Computed values

crystal & space group & system & method & remark & result \\
\hline
(110) Ag2 Ca1 Se4 Te1 surface & Imma & 8.5 Å film & DFT (r2SCAN) & - & ionisation energy 4.89 eV \\
(010) Mg2 O3 Sr1 surface & Immm & 6.2 Å film & hybrid DFT (HSE06) & - & E$_{vac}$ − E$_{CBM}$ 1.49 eV \\
Cu1 Ge4 Zr2 & Cmcm & - & DFT (r2SCAN) & - & ΔH$_{f}$ -0.57 eV/atom \\
Cl3 K1 & P$\bar{1}$ & - & evGW0@r2SCAN & - & calculated direct band gap 5.863 eV \\
(0001) hcp Ca surface & P6$_{3}$/mmc & 16.0 Å film & DFT (PBEsol) & - & E$_{surf}$ 0.52 J m⁻² \\
CsMg2Zn2As3 & P-4m2 & - & hybrid DFT (HSE06) & - & calculated largest energy gap near the Fermi level 1.620 eV; calculated energy of the lowest unoccupied state relative to the highest occupied state 1.620 eV \\
F2 O1 Re1 & C2/m & - & r2SCAN+rVV10 & - & cell length a 11.79 Å; b-axis length 3.705 Å; lattice parameter c 5.434 Å; density 7.334 g/cc; average nearest-neighbour interatomic distance 1.882 Å; ∠(a, c) of the conventional cell 113.6 degrees \\
Sr2Au2Al & Fdd2 & (100) surface, 8.1 Å film & DFT (r2SCAN) & - & work function Φ 2.88 eV \\
ScSbSeTe2 & C2/m & neutral Se vacancy (next to 6 Sc), 30-atom cell, from the pure elements & r2SCAN-L & doubtful: it includes the strain energy of another functional's geometry & formation energy E$_{f}$ 4.26 eV \\
Gd2Nb2PO7 & P1 & middle pair & DFT (PBEsol) & - & total magnetization of the cell 28 μB; highest spin magnetic moment among all atomic sites 6.881 μB; pair association energy (negative favors association) -3.511 eV \\
(10$\bar{1}$0) Co1 Nb2 Ni3 surface & P6$_{3}$/mmc & 12.3 Å film & hybrid DFT (HSE06) & - & magnetic moment 0.77 μB per atom \\
TiNbS4 & P2/m & - & GFN1-xTB (tight binding) & doubtful: it relaxed to a cell whose proportions differ from the given one's by over 8% & calculated band gap E$_{g}$ 0.00 eV \\